Simulation summary

r2SCAN+U+rVV10 gives iron(II) hydrazinium sulfate [#2] a mean spins with what they induce (Fe) of 4 μB. r2SCAN predicts that IrRe [#187] has a reflectance (450 nm) of 68 %, a reflectance (550 nm) of 58 %, a reflectance (633 nm) of 52 % and a reflectance (650 nm) of 51 %. r2SCAN gives As₄PS₃Sc₈ [#166] a volume of 19.2 Å³ per atom. r2SCAN+U gives AcCoF₆ [#12] a calculated band gap of 2.63 eV. r2SCAN gives As₃CaCo₅ [#63] a formation energy of -0.31 eV per atom. r2SCAN gives CrMnS₄V [#8] an electrons per atom (filled shells, Mn 3d) of 5.3, a band centre from the Fermi level (filled shells, Mn 3d) of -3.47 eV, an electrons per atom (filled shells, Cr 3d) of 4.7, a band centre from the Fermi level (filled shells, Cr 3d) of -2.86 eV, an electrons per atom (filled shells, V 3d) of 3.8 and a band centre from the Fermi level (filled shells, V 3d) of -1.76 eV. r2SCAN gives AgCuZn₂ [#119] an absorption of a small sphere in water (400 to 700 nm) of 18 μm²/μm³ and an absorption of a small sphere in water (700 to 1350 nm) of 1.6 μm²/μm³. r2SCAN predicts that Cu₃Ga₃Rh [#176] has a field gradient Vzz (Rh) of 2.04 ×10²¹ V/m², a field gradient's asymmetry (Rh) of 0.00, a field gradient Vzz (Cu) of 1.50 ×10²¹ V/m², a field gradient's asymmetry (Cu) of 0.89, a quadrupole coupling size (Cu) of 7.97 MHz and a highest NQR line (Cu) of 4.48 MHz.